1. bixbyite In2O3 [Ia-3], S on O's site, charge +2: r2SCAN meta-GGA net Bader charge of one oxygen atom located 1.7 Å from the centre of the defect -1.18 e, net Bader charge of one indium atom located 2.4 Å from the centre of the defect 1.79 e, q_Bader(In) averaged over 2 atoms 2.6 Å from the defect center 1.88 e, q_Bader(O) averaged over 3 atoms 3.0 Å from the defect center -1.28 e, Bader charge on a single In atom at 3.3 Å from the defect centre, the lower of 2 distinct values there 1.87 e, Bader charge of one In atom 3.3 Å from the defect center (higher value of the 2 types at that distance) 1.94 e
2. low quartz (SiO2), O_i-As_Si pair, charge state +1: r2SCAN meta-GGA net Bader charge of one oxygen atom located 0.9 Å from the centre of the defect -0.56 e, net Bader charge of one oxygen atom located 1.8 Å from the centre of the defect -0.79 e, net Bader charge of one oxygen atom located 2.0 Å from the centre of the defect -1.32 e, net Bader charge of one oxygen atom located 2.1 Å from the centre of the defect -1.31 e, net Bader charge of one oxygen atom located 2.2 Å from the centre of the defect -1.30 e, net Bader charge of one silicon atom located 3.0 Å from the centre of the defect 3.21 e
3. hafnon (HfSiO4), Ge_Hf, charge state 0: r2SCAN meta-GGA q_Bader(O) averaged over 2 atoms 1.9 Å from the defect center -1.45 e, q_Bader(O) averaged over 4 atoms 2.0 Å from the defect center -1.46 e, q_Bader(O) averaged over 2 atoms 2.7 Å from the defect center -1.48 e, net Bader charge of one silicon atom located 2.8 Å from the centre of the defect 3.21 e, net Bader charge of one silicon atom located 3.3 Å from the centre of the defect 3.22 e, q_Bader(Si) averaged over 2 atoms 3.4 Å from the defect center 3.21 e
4. p(2×1)-O/Mo(110) (0.5 ML, threefold hollow), surface O atom (bonded to 3 Mo, and to Hf of the adsorbate; 0.2 Å above the adsorbate-free surface's top heavy atom; one of 2 alike) beside reacted HfCl4 (split into Cl3Hf (on Mo and O) and Cl (on Mo)), areal coverage of 0.89 per square nanometer: r²SCAN on r²SCAN+rVV10 geometries (remark: other products may be lower) Bader charge on O in the ground state -1.21 e, QTAIM charge of O in the presence of the core hole, including the hole's charge -0.80 e, initial-state O 1s CLS range over like atoms (max − min) 0.16 eV
5. pristine (001) facet of C54-type TiSi2, O atom (bonded to Si and Ti of the surface) of reacted N2O (split into N2 (on Ti) and O (on Si and Ti)), areal coverage of 0.64 per square nanometer: r²SCAN on r²SCAN+rVV10 geometries (remark: the thin slab distorts; the surface is metastable, as it has a lower form; other products may be lower) Bader charge on O in the ground state -1.43 e, QTAIM charge of O in the presence of the core hole, including the hole's charge -0.91 e, core-hole-induced increase in the adsorbate's Bader electron count (overestimates CT) 0.51
6. baddeleyite-type HfO2, Al_Hf, charge state -1: r2SCAN meta-GGA q_Bader(O) averaged over 3 atoms 1.9 Å from the defect center -1.39 e, q_Bader(O) averaged over 3 atoms 2.1 Å from the defect center -1.42 e, net Bader charge of one oxygen atom located 2.8 Å from the centre of the defect -1.31 e, net Bader charge of one hafnium atom located 3.1 Å from the centre of the defect 2.64 e, net Bader charge of one hafnium atom located 3.3 Å from the centre of the defect 2.64 e, q_Bader(Hf) averaged over 2 atoms 3.4 Å from the defect center 2.65 e
7. pristine α-Al2O3(0001), surface O atom (bonded to 2 Al, and to C of the adsorbate; 0.5 Å above the adsorbate-free surface's top heavy atom) beside reacted CF2 (split into CF (on Al and O) and F (on Al)), areal coverage of 0.73 per square nanometer: r²SCAN on r²SCAN+rVV10 geometries (remark: other products may be lower) Bader charge on O in the ground state -1.41 e, QTAIM charge of O in the presence of the core hole, including the hole's charge -0.83 e
8. bare Co(0001) surface, O atom (bonded to H and C) of intact adsorbed acetic acid, areal coverage of 1.19 per square nanometer: r²SCAN on r²SCAN+rVV10 geometries Bader charge on O in the ground state -1.20 e, QTAIM charge of O in the presence of the core hole, including the hole's charge -0.80 e, core-hole-induced increase in the adsorbate's Bader electron count (overestimates CT) 0.82
9. bare W(110) surface, O atom (in C5O5W; bonded to C; one of 3 alike) of the adsorbed product of the step W(CO)6 → W(CO)5* + CO*, areal coverage of 0.88 per square nanometer: r²SCAN on r²SCAN+rVV10 geometries (remark: the product may have lower forms) Bader charge on O in the ground state -1.13 e, QTAIM charge of O in the presence of the core hole, including the hole's charge -0.73 e, core-hole-induced increase in the adsorbate's Bader electron count (overestimates CT) 0.93, initial-state O 1s CLS range over like atoms (max − min) 0.21 eV
10. hydroxylated monoclinic ZrO2(-111) surface (4.5 bridging OH/nm²), surface O atom (bonded to 3 Zr, and to Zr of the adsorbate; 0.8 Å below the adsorbate-free surface's top heavy atom) beside the adsorbed product of the step O-H* + ZrCp(NMe2)3 → O-Zr(C5H5)(NMe2)2* + HNMe2, areal coverage of 0.75 per square nanometer: r²SCAN on r²SCAN+rVV10 geometries (remark: the product may have lower forms) Bader charge on O in the ground state -1.36 e, QTAIM charge of O in the presence of the core hole, including the hole's charge -0.84 e
11. monoclinic HfZrO4 [Pc], Si_Hf-F_O pair, polar orthorhombic polymorph, (001) planes occupied alternately by hafnium and zirconium, defect of net charge +1 at the oxygen position 2.04 to 2.13 Å from 2 Hf and 2.17 Å from 1 Zr: r2SCAN meta-GGA net Bader charge of one oxygen atom located 1.6 Å from the centre of the defect -1.52 e, net Bader charge of one oxygen atom located 1.8 Å from the centre of the defect -1.51 e, net Bader charge of one oxygen atom located 2.5 Å from the centre of the defect -1.51 e, q_Bader(O) averaged over 2 atoms 2.6 Å from the defect center -1.29 e, Bader charge on a single O atom at 3.0 Å from the defect centre, the lower of 2 distinct values there -1.51 e, Bader charge of one O atom 3.0 Å from the defect center (higher value of the 2 types at that distance) -1.27 e
12. bare β-Si3N4(0001), O atom (in C2H3O; bonded to C, and to Si of the surface) of reacted acetic acid (split into C2H3O (on N and Si) and OH (on Si)), coverage 0.67 per nm²: r²SCAN on r²SCAN+rVV10 geometries (remark: the surface is metastable, as it has a lower form; other products may be lower) Bader charge on O in the ground state -1.35 e
13. amorphous HfO2 sandwiched between TiN(001) electrodes with 5.2 additional O atoms/nm², O atom (bonded to 1 B at 1.38 Å and 2 Hf at 2.15 to 2.26 Å; bonded to the added B; 3.5 Å into the amorphous HfO2 from the electrode's outer plane) at interstitial B (2.4 Å into the amorphous HfO2 from the electrode's outer plane) in a stack: r2SCAN meta-GGA (remark: one small model of the interface; the stack has a lower, rebuilt form; includes a wider rearrangement of the stack) Bader charge on O in the ground state -1.54 e, change in the atom's electron count on creating its core hole, for bands within about 1 eV of the Fermi level 0.00
14. bare NiAl(110), O atom (bonded to C) of intact adsorbed CO, coverage 1.08 per nm²: r²SCAN on r²SCAN+rVV10 geometries Bader charge on O in the ground state -1.14 e, QTAIM charge of O in the presence of the core hole, including the hole's charge -0.73 e, core-hole-induced increase in the adsorbate's Bader electron count (overestimates CT) 0.97
15. C-type Y2O3, Sb_Y, charge -2, on the Y site with 6 O at 2.25 to 2.33 Å, atom: O with 3 Y at 2.12 to 2.22 Å, 3.4 Å from the defect: r2SCAN meta-GGA ground-state Bader charge of O -1.42 e, Δq_Bader(O) relative to the pristine bulk 0.05 e
16. rutile TiO2 [P42/mnm], F_O-F_O pair, charge +2, atom: O with 3 Ti at 1.82 to 2.02 Å, 3.9 Å from the defect: r2SCAN meta-GGA ground-state Bader charge of O -1.14 e, Δq_Bader(O) relative to the pristine bulk 0.03 e
17. wurtzite BeO, Vac_O, charge -2, atom: O with 3 Be at 1.54 to 1.60 Å, 2.9 Å from the defect: r2SCAN meta-GGA (remark: leaves out electrons in basins with no nucleus) ground-state Bader charge of O -1.72 e, Δq_Bader(O) relative to the pristine bulk 0.00 e
18. bare Rh(111) surface, O atom (in C10H10Co2O4; bonded to C, and to Rh of the surface) of reacted dicobalt hexacarbonyl tert-butylacetylene (split into C10H10Co2O4 (on Rh) and 2 × CO (on Rh)), areal coverage of 1.01 per square nanometer: r²SCAN on r²SCAN+rVV10 geometries (remark: other products may be lower) Bader charge on O in the ground state -1.10 e, QTAIM charge of O in the presence of the core hole, including the hole's charge -0.74 e, core-hole-induced increase in the adsorbate's Bader electron count (overestimates CT) 0.89
19. bare amorphous InGaZnO4, surface O atom (bonded to 2 Ga, and to Hf of the adsorbate; 0.2 Å below the adsorbate-free surface's top heavy atom) beside intact adsorbed HfCp(NMe2)3, coverage 0.86 per nm²: r²SCAN on r²SCAN+rVV10 geometries (remark: one small patch, and a learned potential made the glass) Bader charge on O in the ground state -1.30 e, QTAIM charge of O in the presence of the core hole, including the hole's charge -0.80 e
20. hexagonal La2O3 [P-3m1], C_La, charge +1, on the O site with 4 La at 2.37 to 2.45 Å, atom: O with 5 La at 2.42 to 2.87 Å, 3.5 Å from the defect: r2SCAN meta-GGA ground-state Bader charge of O -1.40 e, Δq_Bader(O) relative to the pristine bulk 0.04 e
21. hydroxyl-terminated wurtzite ZnO(0001) with bridging OH at a surface density of 5.6 nm⁻², surface O atom (bonded to 2 H and Zn; donating 2 H bonds to O; 0.5 Å above the adsorbate-free surface's top heavy atom) beside reacted acetic acid (split into C2H3O2 (on Zn) and H (on O)), areal coverage of 0.92 per square nanometer: r²SCAN on r²SCAN+rVV10 geometries (remark: the slab has an unscreened polarization field; other products may be lower) Bader charge on O in the ground state -1.34 e, QTAIM charge of O in the presence of the core hole, including the hole's charge -0.86 e
22. quartz-type GeO2, F_O, charge +1, atom: O with 2 Ge at 1.72 to 1.78 Å, 2.8 Å from the defect: r2SCAN meta-GGA ground-state Bader charge of O -1.23 e, Δq_Bader(O) relative to the pristine bulk 0.03 e
23. H-covered Ru(0001) (θ = 1 ML, fcc sites), O atom (in C3H2CoNO4; bonded to C; one of 3 alike) of reacted Co(CO)3(NO) (turned into C3HCoNO4 (with H from the slab, on H and Ru)), areal coverage of 0.99 per square nanometer: r²SCAN on r²SCAN+rVV10 geometries (remark: other products may be lower; a charge-transfer final state, so the main line may lie higher) QTAIM charge of O in the presence of the core hole, including the hole's charge -0.72 e, core-hole-induced increase in the adsorbate's Bader electron count (overestimates CT) 0.80
24. AlN(10-10), with one OH on each top Al and one H on each top N, surface O atom (bonded to H and Al, and to Hf of the adsorbate; donating an H bond to O; level with the adsorbate-free surface's top heavy atom) beside the adsorbed product of the step O-H* + HfCl4 → O-HfCl3* + HCl, coverage 1.08 per nm²: r²SCAN on r²SCAN+rVV10 geometries (remark: the surface is metastable, as it has a lower form; the product may have lower forms) Bader charge on O in the ground state -1.49 e, QTAIM charge of O in the presence of the core hole, including the hole's charge -0.90 e
25. GaN(0001) with three OH and one H2O per four outermost Ga atoms, one on each, surface O atom (bonded to Ga, and to Mo of the adsorbate; 0.1 Å below the adsorbate-free surface's top heavy atom) beside the adsorbed product of the step O-H* + MoO2Cl2 → O-MoO2Cl* + HCl, areal coverage of 0.95 per square nanometer: r²SCAN on r²SCAN+rVV10 geometries (remark: the slab has an unscreened polarization field; the surface is metastable, as it has a lower form; the product may have lower forms) Bader charge on O in the ground state -1.15 e, QTAIM charge of O in the presence of the core hole, including the hole's charge -0.72 e
26. CoSi2(111) (bare, Si-Co-Si termination), O atom (in C4CoO4; bonded to C; O-C 1.18 Å) of reacted Co2(CO)8 (split into 2 × C4CoO4 (on Co and Si)), areal coverage of 0.91 per square nanometer: r²SCAN on r²SCAN+rVV10 geometries (remark: other products may be lower) Bader charge on O in the ground state -1.17 e, QTAIM charge of O in the presence of the core hole, including the hole's charge -0.76 e, core-hole-induced increase in the adsorbate's Bader electron count (overestimates CT) 0.91